crystal	system	method	remark	conduction band minimum below the vacuum level [eV]
InTe	2D sheet, bilayer, 180° twist, Te on top of Te	PBE+D3	-	3.98
InGaSTe	2D sheet, two monolayers stacked with a 180° twist, sulfur above gallium	PBE+D3(BJ)	doubtful	3.71
Sb$_{2}$SeTe$_{2}$	2D sheet, two monolayers in the same orientation, tellurium above tellurium	PBEsol+D3(BJ)	doubtful	4.78
CdInAlS$_{4}$	2D sheet, bilayer, 180° twist, S on top of S	r²SCAN+rVV10	doubtful	3.94
WS$_{2}$	2D sheet, 2L, parallel, top-layer S over bottom-layer W	PBE+D3(BJ)	doubtful	3.92
PtSe2	sheet	PBE+D3(BJ)	-	4.32
InGaSeTe	sheet, two layers, turned 180°, Se over In	DFT (LDA)	doubtful	4.68
Bi$_{2}$SeTe$_{2}$	2D sheet	PBE+D3	-	4.44
SnS$_{2}$	2D sheet	DFT (r2SCAN)	-	5.17
In$_{2}$SeS	2D sheet, two monolayers stacked with a 180° twist, sulfur above indium	HSE06@PBE	doubtful	4.25
BiSbSeTe$_{2}$	2D sheet, two monolayers stacked with a 180° twist, tellurium above selenium	r²SCAN+rVV10	doubtful	4.29
MoSeTe	2D sheet, two monolayers stacked with a 180° twist, tellurium above molybdenum	DFT (LDA)	doubtful	4.97
GaTe	2D sheet, two monolayers in the same orientation, tellurium above tellurium	PBE0@PBE	-	3.39
SnBiSbS4	sheet, two layers, turned 180°, S over a deeper S	DFT (r2SCAN)	doubtful	5.07
LaLuGeI$_{2}$	2D sheet, two monolayers in the same orientation, iodine above iodine	PBE+D3(BJ)	doubtful	4.27
Bi$_{2}$Se$_{2}$Te	2D sheet, bilayer, 180° twist, Se on top of Se	vdW-DF-cx	-	4.83
MoTe$_{2}$	2D sheet	DFT (LDA)	-	3.90
CoCl2	sheet, two layers, turned 180°, Cl over a deeper Cl	DFT-PBEsol	-	5.70
PtO$_{2}$	2D sheet	PBE+D3(BJ)	-	5.30
SnSiCS	2D sheet, two monolayers in the same orientation, tin above tin	LAK	doubtful	3.30
ZrS$_{2}$	2D sheet	PBE+D3(BJ)	-	5.30
SnO2	sheet, two layers, turned 180°, O over O	PBE+D3(BJ)	-	5.87
PbI$_{2}$	2D sheet, bilayer, 180° twist, I above subsurface I	HSEsol	-	3.83
BeSiCS	2D sheet	PBE+D3	doubtful	4.46
ScSbSe$_{2}$Te	2D sheet	HSE03	doubtful	3.98
GeC	2D sheet	rev-vdW-DF2	-	2.97
GaSe	2D sheet, two monolayers stacked with a 180° twist, selenium above gallium	hybrid DFT (HSE06)	-	3.44
Sb$_{2}$Te$_{3}$	2D sheet, 2L, parallel, top-layer Te over bottom-layer Sb	DFT (r2SCAN)	-	4.10
InGaTe$_{2}$	2D sheet	PBE+D4	doubtful	3.89
MoS2	sheet, two layers, turned 180°, S over S	DFT (r2SCAN)	-	4.20
SnSe2	sheet, two layers, parallel, Se over a deeper Se	PBE+D3(BJ)	-	5.29
Bi$_{2}$Te$_{3}$	2D sheet, 2L, parallel, top-layer Te over bottom-layer Bi	rev-vdW-DF2	-	4.54